MACE-MPA-0 (machine-learned potential) predicts that Zn3InAl6 (space group P1) has a bulk modulus B0 of 61 GPa.
DFT (PBEsol) predicts that RuNiSi2 (space group P21) has a bulk modulus B0 of 232 GPa.
SevenNet-0 (machine-learned potential) predicts that IrNi3GeSi3 (space group Pm) (remark: doubtful: it relaxed to a cell whose proportions differ from the given one's by over 8%) has a bulk modulus B0 of 169 GPa.
DFT (PBE) gives InGaS3 (space group Cm) a bulk modulus B0 of 24 GPa.